selenium-doped cubic BN (space group F-43m), 1.56% N-site substitution, 1.3×10²¹ cm⁻³, periodic array of neutral dopants, at the undoped r2SCAN lattice, no spin-orbit coupling | LAK on r2SCAN geometries (remark: not checked against measurements) | shift on doping of the lowest level into which the conduction band edge splits -0.305 eV | spectral weight of the lowest level into which the conduction band edge splits 32 % | shift on doping of the second-lowest level into which the conduction band edge splits -0.077 eV | spectral weight of the second-lowest level into which the conduction band edge splits 66 %
2H polytype of MoTe₂ (P63/mmc) with arsenic replacing 6.25% of the tellurium (1.6×10²¹ dopant atoms per cm³), bulk layered crystal, periodic array of neutral dopants, at the undoped r2SCAN+rVV10 lattice, no spin-orbit coupling | TASK on r2SCAN+rVV10 geometries (remark: not checked against measurements; its carriers are neither clearly free nor bound) | shift on doping of the lowest level into which the conduction band edge splits 0.059 eV | spectral weight of the lowest level into which the conduction band edge splits 80 % | shift on doping of the second-lowest level into which the conduction band edge splits 0.170 eV | spectral weight of the second-lowest level into which the conduction band edge splits 11 %
F-43m phase of BAs with Si-for-B substitution at 3.12% of the B positions (doping level 1.1×10²¹ cm⁻³), periodic array of neutral dopants, at the undoped r2SCAN lattice, no spin-orbit coupling | r2SCAN meta-GGA (remark: not checked against measurements) | shift on doping of the lowest level into which the conduction band edge splits -0.120 eV | spectral weight of the lowest level into which the conduction band edge splits 90 % | shift on doping of the second-lowest level into which the conduction band edge splits -0.052 eV | spectral weight of the second-lowest level into which the conduction band edge splits 9 %
substitutionally Hf-doped MgZnO₂ (Pmc21, 12.5% of Mg sites, 2.6×10²¹ cm⁻³), ordered alloy, periodic array of neutral dopants, at the undoped r2SCAN lattice, site symmetry m, no spin-orbit coupling | r2SCAN meta-GGA (remark: not checked against measurements; the host is distorted throughout the cell; the conduction band edge is ill-defined) | shift on doping of the lowest level into which the conduction band edge splits -0.654 eV | spectral weight of the lowest level into which the conduction band edge splits 77 % | shift on doping of the second-lowest level into which the conduction band edge splits 1.480 eV | spectral weight of the second-lowest level into which the conduction band edge splits 18 %